First-principles data

[PET-OMAD-S (machine-learned potential)] Y6P5As (010) in C2/m, No. 12, film thickness 17.9 Å: E_surf = 1.63 J m⁻²
[optB86b-vdW] RuTa5 (100) in C2/m, No. 12, film thickness 9.7 Å (remark: doubtful: it includes the strain energy of another functional's geometry): E_surf = 3.45 J m⁻²
[PBEsol] Sn2BaTe3 (001) in C2/c, No. 15, film thickness 8.7 Å: E_surf = 0.28 J m⁻²
[r2SCAN] GaCu2Y2 (110) in Cmmm, No. 65, film thickness 11.6 Å: E_surf = 1.42 J m⁻²